{"formula": "amorphous InGaZnO4", "case": "Ga atom (bonded to 5 O; 3.63 Å from the defect) at interstitial H (charge -1; as a hydroxyl; nearest metals Ga at 2.4 Å, In at 2.6 Å, Ga at 2.7 Å, Zn at 2.8 Å and In at 3.3 Å)", "xc": "HSE06 on r²SCAN geometries", "remark": "such values missed their lab check; a learned potential made the glass; it may ionize in a larger cell; metals trap two of the electrons, and in HSE06 such forms are almost never as stable as charge +1", "quadrupole interaction constant C_Q of the ⁷¹Ga nucleus [MHz]": 18.9}
{"formula": "interstitial N at the Σ3 (111)[1-10] symmetric tilt grain boundary in bcc Mo", "case": "one N atom per 0.17 nm² of boundary, pulled along its normal at 0 K with the lateral lattice held, 30-site bicrystal 4.5 Å across at its narrowest with boundaries 14 Å apart", "xc": "RPBE", "remark": "not checked against measurements", "change in ideal tensile strength relative to the clean grain boundary [%]": -10.4}
{"formula": "LaF3(0001)", "case": "reaction La* + 3 F* + 3 C2H6(g) → La vacancy + La(C2H5)3(g) + 3 HF(g) at a top La atom (originally bonded to 9 F), 1.33 nm² cell", "xc": "RPBE//r²SCAN+rVV10", "remark": "r2SCAN+rVV10 missed its lab check on which materials etch", "ΔE_rxn per atom removed (overall reaction) [eV]": 11.51}
{"formula": "strontium zinc germanide SrZn₂Ge₂", "sg": "I4/mmm, no. 139", "case": "DFT-r2SCAN optimised crystal structure", "xc": "DFT-r2SCAN", "ρλ along the a axis at constant λ [×10⁻¹⁶ Ω m²]": 27.1, "ρ₀λ product along c (constant mean free path approximation) [×10⁻¹⁶ Ω m²]": 39.3, "ρ·λ (constant-MFP model, with ρ taken as 3/Tr σ) [×10⁻¹⁶ Ω m²]": 30.3}
{"formula": "amorphous InGaZnO_x (In/Ga/Zn molar ratio 1/3/2)", "case": "O atom (bonded to 2 Ga and 1 Zn; 2.72 Å from the defect) at an O vacancy (charge 0; the missing O was bonded to 2 In, 1 Ga and 1 Zn; nearest metals In at 1.8 Å, In at 1.9 Å, Ga at 2.2 Å, Zn at 2.5 Å and Ga at 3.6 Å)", "xc": "DFT-r2SCAN", "remark": "not checked against measurements; a learned potential made the glass; with the core hole its sign may differ", "initial-state ΔBE(O 1s) vs. the O mean in the defect-free film [eV]": -0.10, "ΔEB(O 1s, initial state) with respect to the same site in the defect-free cell [eV]": 0.22}
{"formula": "cadmium sulfide CdS", "sg": "P6₃mc, no. 186", "case": "As_S at the (0001) I2 stacking fault, q = -1", "xc": "DFT-r2SCAN", "QTAIM charge of As in the site adjacent to the fault plane [e]": -0.78, "nearest-neighbour distance of As at the site closest to the fault plane [Å]": 2.535, "Q_Bader(As), far from the fault [e]": -0.79, "distance between As and its closest neighboring atom, far from the fault [Å]": 2.537}
{"formula": "m-HfO₂", "case": "nearest-neighbor Hᵢ–Sr(Hf) pair, spin magnetic moments of 1 and 0 μB in charge states +2 and +1, respectively, metastable in charge state +1", "xc": "DD-r²SCAN + one-dimensional multiphonon theory with HSE06 coupling", "remark": "the host also self-traps holes; from an extrapolated curve; such values missed their lab check badly, and real capture can be far faster", "hole-capture cross section of the +1 charge state at 300 K, direct multiphonon process [cm²]": 6.1e-17}
{"formula": "cobalt silicide CoSi₂", "sg": "Fm-3m, no. 225", "case": "vacancy-assisted W migration, Co-site substitutional–vacancy pair, vacancy also on the Co site", "xc": "PBEsol on r²SCAN geometries", "remark": "not checked against measurements", "binding energy of the solute–vacancy pair (positive values mean binding) [eV]": 0.95}
{"formula": "F⁻-induced Al–N bond scission in the AlN model cluster Al(OH)₂(H₂O)-NHAl(OH)₂(H₂O) in water", "case": "3 added explicit waters, c(etchant) = 1 mol/L, via initial addition of the new group to the metal", "xc": "ωB97M-V/SMD//B3LYP-D4", "remark": "this method missed its lab check; includes the metal's uptake of water; the metal may hold too few waters; forms with a further bridge, which can be much lower, were left out", "relative electronic energy of the pre-reactive complex (separated reactants set to zero) [kJ/mol]": -79.3, "electronic energy of the first transition structure (Al–F formation accompanied by 2 H transfers) measured from the reactants at infinite separation [kJ/mol]": -57.4, "INT electronic energy vs. separated reactants (non-water ligand added to metal, target bond unbroken) [kJ/mol]": -123.4, "electronic energy of the second transition state (Al–N bond breaking) with respect to the isolated reactants [kJ/mol]": -68.3, "electronic energy of the product complex relative to the isolated reactants [kJ/mol]": -157.2}
{"formula": "wet-etch step in which aqueous H₂O₂ breaks the Ge-O bond of the GeO₂ cluster model Ge(OH)₃-OGeH₃ while keeping its own O-O bond", "case": "3 extra explicit H2O, [etchant] = 1 M, associative pathway", "xc": "ωB97M-V/C-PCM//B3LYP-D4", "remark": "this method missed its lab check", "relative Gibbs energy of the pre-reactive complex (25 °C, separated reactants as zero) [kJ/mol]": 18.3, "Gibbs energy change from the separated reactants to the first intermediate (adduct) at 25 °C [kJ/mol]": 39.8, "G(TS2) − G(separated reactants) for H transfer at 25 °C [kJ/mol]": 52.4, "Gibbs free energy of the second intermediate (adduct) relative to the separated reactants at 25 °C [kJ/mol]": 49.5, "Int3 adduct free energy vs. free reactants (25 °C) [kJ/mol]": 32.4, "TS4 Gibbs energy ΔG referenced to the separate reactants at 25 °C (Ge–O bond rupture) [kJ/mol]": 39.4}
{"formula": "SrSn3", "sg": "R-3m", "case": "r2SCAN structure", "xc": "LAK", "⟨vF⟩ [×10⁵ m/s]": 6.38}
{"formula": "amorphous InGaZnO_x (In/Ga/Zn molar ratio 2/2/1)", "case": "O atom (bonded to 2 In and 1 Zn; 2.28 Å from the defect) at interstitial H (charge -1; as a hydroxyl; nearest metals Ga at 2.3 Å, In at 2.4 Å, In at 2.4 Å, Zn at 2.5 Å and Ga at 2.5 Å)", "xc": "LAK on r²SCAN geometries", "remark": "such values missed their lab check; a learned potential made the glass; it may ionize in a larger cell; metals trap two of the electrons, and in HSE06 such forms are almost never as stable as charge +1", "C_Q(¹⁷O) [MHz]": 4.67}
{"formula": "gaseous CH2FCl", "case": "name: chlorofluoromethane", "xc": "binary-encounter-Bethe (BEB) theory on Hartree-Fock orbitals with an ωB97M-V threshold", "remark": "not checked against measurements", "σ_ion (total, electron impact, 12 eV) [Å²]": 0.0281, "σ_ion (total, electron impact, 15 eV) [Å²]": 0.521, "σ_ion (total, electron impact, 20 eV) [Å²]": 1.67, "σ_ion (total, electron impact, 30 eV) [Å²]": 3.68, "σ_ion (total, electron impact, 50 eV) [Å²]": 5.62, "σ_ion (total, electron impact, 70 eV) [Å²]": 6.20}
{"formula": "wurtzite ZnO", "sg": "P63mc", "case": "Mn on Zn's site, net spin 4 μB at charge +1 and 5 μB at charge 0", "xc": "DFT-r2SCAN", "remark": "such values missed their lab check", "effective vibrational energy ħΩ of the charge +1 state along the +1/0 configuration coordinate [meV]": 34, "structural relaxation energy of the q = 0 state from the atomic positions of the q = +1 state [eV]": 0.90, "Huang-Rhys parameter for charge state 0, from the relaxed geometry of charge state +1": 23, "effective vibrational energy ħΩ of the charge 0 state along the +1/0 configuration coordinate [meV]": 34}
{"formula": "Zn(iPr-amd) adsorbed on Cu(111)", "case": "iPr-amd: N,N'-diisopropylacetamidinate", "xc": "RPBE//rev-vdW-DF2", "remark": "the same calculation in rev-vdW-DF2 missed its lab check", "formation energy relative to Zn(s), CH₄(g), NH₃(g) and H₂(g) [eV]": 8.27}
{"formula": "a-Si₃N₄ with 4.3 NH₂/nm² and 4.3 NH/nm²", "case": "Mo(CO)6 adsorbed, slab cell with a surface area of 1.16 nm²", "xc": "r²SCAN+rVV10", "remark": "one patch of a glass that a learned potential made; the slab has a lower form", "shortest adsorbate–surface O–H distance (O of the adsorbate, H of the surface) [Å]": 2.25, "q_Bader of the adsorbed molecule [e]": -0.04}
{"formula": "gaseous SnH2(OMe2)⁻", "case": "doublet, in loosely held pieces, anion of: (dimethyl ether)dihydridotin", "xc": "ωB97X-D3(BJ)", "shortest Sn–H interatomic distance [Å]": 1.797, "Sn–O distance [Å]": 5.077}
{"formula": "reaction Ru(chd)* → Ru(cyclo[CH2CHCHCHCHCH])* + H* on Al-terminated RuAl(100)", "case": "chd: 1,3-cyclohexadiene", "xc": "harmonic transition-state theory on rev-vdW-DF2", "remark": "this method missed its lab check on barriers; the barrier may be too low, as DFT didn't follow the whole path", "log10(k1/s⁻¹), forward step, T = 200 °C": 8.1, "log10(k1/s⁻¹), forward step, T = 300 °C": 9.0, "log10(k1/s⁻¹), forward step, T = 400 °C": 9.6, "log10 of the reverse reaction rate per site in s⁻¹ at unit coverages and 300 °C": 9.8}
{"formula": "a-SiO₂ with OH coverage of 4.1 nm⁻²", "case": "C atom (in a molecule with no bond to the surface; bonded to 3 H and C; one of 2 alike) of intact adsorbed 3-hexyne, at a coverage of 0.69/nm²", "xc": "HSE06 ΔSCF on r²SCAN+rVV10 geometries", "remark": "its lab check passed, but had no case like this; one small patch, and a learned potential made the glass; the surface is metastable, as it has a lower form", "C 1s core-electron binding energy (CEBE) from the adsorbate-free substrate's vacuum level on a scale anchored to one measured line [eV]": 290.29}
{"formula": "calcium rhodium boride Ca₂Rh₅B₄", "sg": "Fmmm, no. 69", "case": "structure optimized with r2SCAN, axes chosen so that c > b > a", "xc": "LAK + Boltzmann transport with a constant relaxation time", "remark": "the same calculation in r2SCAN missed its lab check on Hall coefficients for a constant mean free path", "295 K ordinary Hall coeff. (low field, B along a, − for electrons, + for holes) [×10⁻¹⁰ m³/C]": 3.99, "ordinary Hall effect (OHE) coefficient in a weak b-axis magnetic field at 295 K (negative for electrons) [×10⁻¹⁰ m³/C]": 6.93, "295 K low-field ordinary Hall coefficient (B along c, electrons negative, holes positive) [×10⁻¹⁰ m³/C]": 4.76, "direction-averaged ordinary low-field Hall coefficient RH at 295 K (negative for electrons) [×10⁻¹⁰ m³/C]": 5.23}
{"formula": "Cu single atom + V_S(top) in free-standing 1T-HfS₂ monolayer", "case": "adsorption from the upper side, 47 sheet atoms per supercell", "xc": "r²SCAN+rVV10", "remark": "the spin state depends on the k-mesh", "ε_HOMO relative to E_vac on the atom's side [eV]": -5.02, "lowest unoccupied level relative to vacuum on the atom side [eV]": -4.90}
{"formula": "an adatom of F on free-standing monolayer h-BN", "xc": "DFT-HSE06", "remark": "depends on the cell's size; such values missed their lab check", "(+1/0) thermodynamic transition level above the valence band edge [eV]": -0.54, "position of the +1/0 defect transition level relative to E_vac [eV]": -7.11}
{"formula": "monoclinic ZrO₂(-111), hydroxylated (4.5 bridging OH per nm²)", "case": "reaction O-[C3H9Si]* + MoO2Cl2 → O-MoO2Cl* + [C3H9Si]Cl at a full inhibitor layer of (dimethylamino)trimethylsilane (bound by SiMe3(NMe2) + H* → SiC3H9* + C2H7N; 3.0 per nm²), at a gas pressure of 10 Pa, in a 1.33 nm² simulation cell", "xc": "transition-state theory on rev-vdW-DF2//r²SCAN+rVV10", "remark": "not checked against measurements; from a constrained structure, not a true saddle; the top may be a constrained point on the way into the layer; with estimated vibrations", "Arrhenius Ea of the reaction from the adsorbed state at 400 °C [eV]": 1.09, "log k (base 10, k in s⁻¹) for the surface reaction from the adsorbed state at 400 °C": 2.9, "log10 of the rate constant of the reverse reaction in s⁻¹ at 400 °C": -0.1, "log10 of the fraction of impinging molecules that react at 400 °C": -12.8}
{"formula": "GeH4 adsorbed on Si(100)-(2×1), with one Cl on each dimer atom", "case": "coverage 0.85 per nm², intact", "xc": "r²SCAN+rVV10", "Bader charge on the adsorbate (net, positive for electron loss) [e]": 0.01, "vacuum-level change caused by the adsorbate [eV]": 0.00}
{"formula": "In,Ta-codoped polar orthorhombic ZrO₂ (Pca2₁) with 12.5% In and 12.5% Ta on the cation sites", "case": "zero external stress, single Zr₂₄In₄Ta₄O₆₄ SQS cell, lowest-lying free (unconstrained) switching path found, 32-f.u. cell", "xc": "r²SCAN+rVV10", "remark": "not checked against measurements", "polarization reversal barrier [meV per formula unit]": 36.2}
{"formula": "gas-phase reaction Zn(allyl)2 → Zn(allyl) + allyl", "xc": "a collision-limit estimate on r²SCAN-D4//PBE0-D3(BJ)", "remark": "not checked against measurements", "upper limit of log10 k∞ (k∞ in s⁻¹) at 200 °C": -2.9, "upper limit of log10 k∞ (k∞ in s⁻¹) at 300 °C": 1.0, "upper limit of log10 k∞ (k∞ in s⁻¹) at 400 °C": 3.8}
{"formula": "one F atom replacing one O atom in amorphous In-Ga-Zn oxide (In:Ga:Zn atomic ratio 3:1:1)", "case": "host O site with Ga/Zn/In/In neighbours originally at 1.86/2.06/2.34/2.48 Å", "xc": "DD-PBE0", "remark": "a learned potential made the glass; not checked against measurements; one site in one model", "reaction energy for filling the oxygen vacancy with ½F₂ (charge state 0 → +1, Fermi level at the CBM, negative if favorable) [eV]": -4.89, "reaction energy for filling the oxygen vacancy with ½F₂ (charge state +2 → +1, Fermi level at the CBM, negative if favorable) [eV]": -3.69}
{"formula": "the gas-phase dissociative ionization e⁻ + Pt(PMe3) → Pt⁺ + PMe3 + 2 e⁻", "xc": "PBE0-D3(BJ)//ωB97X-D3(BJ)", "remark": "not checked against measurements; includes a large, rough spin-orbit shift", "thermochemical reaction threshold ΔE(0 K) [eV]": 12.19}
{"formula": "gas-phase reaction RuF6 + NH3 → RuF5(NH2) + HF", "xc": "transition-state theory on ωB97M-V//PBE0-D3(BJ)", "remark": "not checked against measurements; the functionals disagree widely; spin-contaminated; the reactants first form a complex; the barrier from the reactants' complex may be much higher; at the collision or kT/h limit", "log10 of the reaction frequency per molecule (s⁻¹) in 100 Pa of co-reactant at 200 °C": 7.0, "log10 of the reaction frequency per molecule (s⁻¹) in 100 Pa of co-reactant at 300 °C": 6.9}
{"formula": "amorphous InGaZnO_x (In/Ga/Zn molar ratio 1/1/4)", "case": "Zn atom (bonded to 5 O; 3.38 Å from the defect) at interstitial H (charge -1; as H on metal; nearest metals Zn at 1.7 Å, In at 1.8 Å, Zn at 2.6 Å, Ga at 3.2 Å and Zn at 3.2 Å)", "xc": "DFT-r2SCAN", "remark": "such values missed their lab check; a learned potential made the glass; usually not the lowest form at this charge", "nuclear quadrupole coupling constant C_Q of ⁶⁷Zn [MHz]": 16.0, "electric field gradient asymmetry parameter": 0.33}
{"formula": "freestanding (110)-oriented rutile SnO₂ (P42/mnm) film 4 cation layers thick", "case": "2×1 surface supercell (43 Å²), each surface carrying 2 substitutional NH on O sites", "xc": "r²SCAN+rVV10", "remark": "not checked against measurements", "mean QTAIM charge of the cations in cation plane 1 from the surface (top and bottom averaged) [e]": 2.44, "mean QTAIM charge of the cations in cation plane 2 from the surface (top and bottom averaged) [e]": 2.60}
{"formula": "(22-43) twin interface in WC-type TaN", "xc": "LDA + Landauer transport", "remark": "the same calculation in r2SCAN missed its lab check on pure metals' clean boundaries; sensitive to the cell, as the crystal has few channels; its magnetic state is unsure", "specific resistance for spin-up electrons [fΩ m²]": 121, "RA of the spin-down channel alone [fΩ m²]": 121}